[SG4] Cu3In (P63/mmc), Mg substituting for In, 1 in 6: density of states within about 0.4 eV of the Fermi level = 0.317 states/eV per atom
[LDA] Zr4Ni7Ge6 (Im-3m), Sb_Ge, substituted fraction x = 1/12: density of states within about 0.4 eV of the Fermi level = 0.771 states/eV per atom
[r2SCAN+D3(BJ)] IrIn2O6 (P42/mnm): density of states within about 0.4 eV of the Fermi level = 0.355 states/eV per atom, spin polarisation near the Fermi level = 35.87 %, largest spin moment on one atom = 0.506 μB
[optPBE-vdW] NiAs-type AlAs (P63/mmc): density of states within about 0.4 eV of the Fermi level = 0.237 states/eV per atom